According to r²SCAN molecular dynamics, the recoil ejection of SiH3 from the surface of H-saturated Si(110) (one H per surface Si) after addition of 9.6 H/nm² (single trajectory, recoil energy 8.292 eV, whole SiH3 group kicked along the outward surface normal, 1 Si–Si bond to the surface, group's Si atom 2.44 Å below the topmost atom, 1.25 nm² cell, 0 K) has a rise of the SiH3 (at 53.9 fs) of 3.52 Å, a rise of the SiH3 (at 62.84 fs) of 4.04 Å, a rise of the SiH3 (at 71.94 fs) of 4.54 Å, a rise of the SiH3 (at 82.04 fs) of 5.05 Å, a rise of the SiH3 (at 92.64 fs) of 5.53 Å and a rise of the SiH3 (at 104.45 fs) of 6.02 Å.